## clean Ru(0001), tricarbonyl(trimethylenemethane)ruthenium adsorbed on a full inhibitor layer of 1-hexene (bound by BuCHCH2 → C6H11* + ½ H2; 4.4 per nm²), less one molecule per cell,, 1.57 nm² cell, gas at 10 Pa
transition-state theory on optB88-vdW//r²SCAN+rVV10 results
remark: not checked against measurements; it binds more strongly between the inhibitors; rates may be too high at low temperature; with estimated vibrations
log₁₀ of the equilibrium fractional surface coverage of the undissociated molecule at 250 °C, reactions excluded: -3.7